Simulation summary

At the transition-state theory on r²SCAN+rVV10 level, the reaction [C4H9S]* + ZnEt2 → Et* + [C4H9S]ZnEt (ZnEt2 = diethylzinc) at a full inhibitor layer of butanethiol (bound by BuSH + OH* → C4H9S* + H2O; 3.3 per nm²), less one molecule per cell, on a-HfO$_{2}$ with an OH site density of 6.7 sites/nm² (lateral cell area 1.19 nm², under 10 Pa of gas) (remark: not checked against measurements; one patch of a glass that a learned potential made; with estimated vibrations) shows a log10 of the pre-exponential factor for the reaction from the adsorbed state in s⁻¹ at 250 °C of 12.1 and a log10 of the first-order rate constant for reaction of the adsorbed species, in s⁻¹, at 250 °C of 3.7.
At the transition-state theory on r²SCAN+rVV10 level, the reaction [C11H26NSi]* + HfCp(NMe2)3 → NMe2* + [C11H26NSi]Hf(C5H5)(NMe2)2* (HfCp(NMe2)3 = (cyclopentadienyl)tris(dimethylamido)hafnium) at a full inhibitor layer of (dimethylamino)dimethyl(octyl)silane (bound by SiMe2(nOct)(NMe2) → SiC12H28N* + ½ H2; 1.9 per nm²), less one molecule per cell, on bare Ru(0001) surface (lateral cell area 1.57 nm², under 10 Pa of gas) (remark: not checked against measurements; from a constrained structure, not a true saddle; the reference layer relaxed to a lower form; with estimated vibrations) shows a log10 of the pre-exponential factor for the reaction from the adsorbed state in s⁻¹ at 250 °C of 8.4 and a log10 of the first-order rate constant for reaction of the adsorbed species, in s⁻¹, at 250 °C of -22.5.
At the transition-state theory on r²SCAN+rVV10 level, the reaction HfCl4 → HfCl3* + Cl* at a full inhibitor layer of CF3C2H4SH (bound by CF3C2H4SH → C3H4SF3* + ½ H2; 6.1 per nm²) on bare Cu(111) surface (lateral cell area 1.48 nm², under 10 Pa of gas) (remark: not checked against measurements; a higher saddle may lie on the way; a surface atom is drawn up, over an unknown barrier; an unconfirmed saddle; with estimated vibrations) shows a log10 of the pre-exponential factor for the reaction from the adsorbed state in s⁻¹ at 250 °C of 12.7 and a log10 of the first-order rate constant for reaction of the adsorbed species, in s⁻¹, at 250 °C of -17.6.
At the transition-state theory on r²SCAN+rVV10 level, the reaction WF6 → WF5* + F* at a full inhibitor layer of bis(dimethylamino)dimethylsilane (bound by SiMe2(NMe2)2 → SiC4H12N* + C2H6N*; 1.3 per nm²), less one molecule per cell, on bare W(110) surface (lateral cell area 1.48 nm², under 10 Pa of gas) (remark: not checked against measurements; with estimated vibrations) shows a log10 of the pre-exponential factor for the reaction from the adsorbed state in s⁻¹ at 400 °C of 13.3 and a log10 of the first-order rate constant for reaction of the adsorbed species, in s⁻¹, at 400 °C of 8.8.